First-principles data

A neutral V(Nb) center in ordered Ta₀.₆Nb₀.₄ [I4/mmm, No. 139] (25-atom cell) was studied in GAM, where its near-Fermi-level density of states (DOS, window half-width ≈ 0.4 eV) equals 1.387 states/eV per atom.
A neutral Hfᵢ center in HfTiN [C2/m, No. 12] (36-atom cell) was studied in DFT-HSE06, where its near-Fermi-level density of states (DOS, window half-width ≈ 0.4 eV) equals 0.438 states/eV per atom.
Mo substituting for Ti in 1T-TiSe2 [P-3m1] (1 in 9) was studied in DFT-HSE06, where its near-Fermi-level density of states (DOS, window half-width ≈ 0.4 eV) equals 0.151 states/eV per atom, its DOS spin polarization near EF equals 43.41 %, its net spin magnetisation per cell equals 2.377 μB and its maximum spin magnetic moment on a single atom equals 1.836 μB.
A neutral Pdᵢ center in PdAu₇ [Fm-3m, No. 225] (32-atom cell) was studied in DFT-PBEsol, where its near-Fermi-level density of states (DOS, window half-width ≈ 0.4 eV) equals 0.320 states/eV per atom.